Calculated properties

[DFT (r2SCAN)] orthorhombic TiSi (101) in Pnma, FeB prototype with b < c < a, 15.8 Å slab terminated by titanium on both faces, relaxed in 1×1, cleavage between layers 0.38 Å apart, Si at 2.31 Å depth from the outermost atom (remark: r2SCAN probably overstates the clean faces' magnetism): out-of-plane displacement Δz from the bulk site (positive outward) = 0.03 Å, in-plane shift Δr∥ from the bulk lattice site = 0.21 Å, net Bader charge = -1.64 e, minimum Si-Si distance = 2.315 Å
[r2SCAN+rVV10//rev-vdW-DF2] dissociation of adsorbed OC(O)CHC(O)O into adsorbed OC(O)CC(O)O and H on Pt(111) (remark: not checked against measurements): ΔrE for separately adsorbed species = 0.14 eV
[r2SCAN + T-matrix and Boltzmann transport] zinc blende GaP, arsenic interstitial, 1E20 defects/cc, defect charge -1, free-carrier scattering off (remark: this method missed its lab check on dopants that give free carriers; the defect's scattering is probably a little low): drop in κ_lat at T = 300 K = 77 %, increase in inverse thermal conductivity at 300 K = 33 m K/kW
[DFT (PBEsol)] perovskite-type BaZrO3 with 2 Gd and 1 vacancy, both on the Ba sublattice, per 8 formula units, most stable configuration found, relaxed to zero stress, Pmm2, apc ≤ bpc ≤ cpc (remark: not checked against measurements; the cell is polar, so this may be a frozen ferroelectric's response; includes local shifts around the defects): P_ionic from formal oxidation states = 19.7 μC cm⁻²
[rev-vdW-DF2] bare Ir(111), band of the Ir-Si stretch of Si bonded to three C and Ir (mixed with the skeletal bend at Si bonded to three C and Ir; one mode per cell) at the reacting site before the step SiMe3* → SiMe2* + Me* (earlier: SiMe3(NMe2) dissociates at its bond to NMe2), 1.0 nm² cell (remark: such values missed their lab check in r2SCAN+rVV10): ω_harm = 301 cm⁻¹
[rev-vdW-DF2] AlH(CH3) on Al-terminated Al3Ta(110) with 3.6 preadsorbed N(CH3)2 per nm², surface cell area 1.4 nm² (remark: an adsorbed state may be short-lived): adsorbate net charge from Bader charge analysis = 0.02 e, ΔWF on adsorption = 0.09 eV, highest harmonic vibrational frequency of the adsorbate = 2987 cm⁻¹
[DFT (r2SCAN)] a-In–Ga–Zn–O with cation ratio In:Ga:Zn = 3:1:1, O atom (bonded to 3 In; 3.56 Å from the defect) at interstitial H (charge +1; as a hydroxyl; nearest metals Zn at 2.3 Å, Zn at 2.5 Å, In at 2.6 Å, In at 2.8 Å and In at 2.8 Å) (remark: not checked against measurements; a learned potential made the glass; includes a lasting rearrangement of the glass; without the cell's charged background, about 0.2 eV higher per unit of positive charge; with the core hole its sign may differ): initial-state O 1s binding energy relative to the average for oxygen in the defect-free film = -0.46 eV, initial-state chemical shift of the O 1s XPS binding energy from the same atom's defect-free value = -0.28 eV
[hybrid DFT (HSE06)] wurtzite AlN in P6_3mc, hafnium at the aluminum position paired with yttrium at the aluminum position, charge 0, spin 1/2, about C1 symmetry, nucleus: Al with 4 N at 1.88 to 1.89 Å, 5.31 Å from the atom with the most spin: aluminum-27 nuclear quadrupole coupling eQV_zz/h = 1.75 MHz, EFG asymmetry (Vxx − Vyy)/Vzz = 0.55, N↑ − N↓ in the atom's Voronoi cell = 0.006 electrons, s-orbital spin population in the atom's PAW sphere = 0.002 electrons, p-orbital spin population in the atom's PAW sphere = 0.002 electrons
[hybrid DFT (HSE06)] 4H-SiC, iridium at the silicon position, 4H polytype, charge -1, spin 1, on the hexagonal site of Si, about Cs symmetry, nucleus: Ir with 4 C at 2.01 to 2.08 Å, part of the defect and with the most spin (remark: the ground state is unsure): N↑ − N↓ in the atom's Voronoi cell = 0.838 electrons, s-orbital spin population in the atom's PAW sphere = 0.041 electrons, p-orbital spin population in the atom's PAW sphere = 0.041 electrons, Nd↑ − Nd↓ in the atom's PAW sphere = 0.595 electrons
[rev-vdW-DF2] decomposition of Co(CO)3(NO)* to Co(CO)2(NO)* + CO* on CO-covered Co/Si-terminated CoSi(100) at 3.4 CO/nm², surface cell area 1.17 nm² (remark: this method missed its lab check on clean surfaces' barriers; no saddle, as the path falls straight to the products; further bonds break past the saddle): peak energy of the proposed reaction pathway with respect to the gaseous reactant = -1.92 eV
[ωB97M-V//ωB97X-D3(BJ)] gaseous CrO(OH)Cl2I (remark: hybrids probably favor this open-shell state too much): lowest-energy spin multiplicity = 3
[DFT (r2SCAN)] amorphous In-Ga mixed oxide with a molar In-to-Ga ratio of 2:1, O atom (bonded to 2 In and 2 Ga; 2.89 Å from the defect) at an O vacancy holding two H (charge +2; as one H on metal and a hydroxyl; the missing O was bonded to 1 In and 2 Ga; nearest metals Ga at 1.8 Å, Ga at 2.0 Å, In at 2.6 Å, In at 3.3 Å and In at 3.3 Å) (remark: such values missed their lab check; a learned potential made the glass; includes a lasting rearrangement of the glass): nuclear quadrupole coupling constant C_Q of ¹⁷O = -2.74 MHz, electric-field-gradient (EFG) asymmetry η = 0.86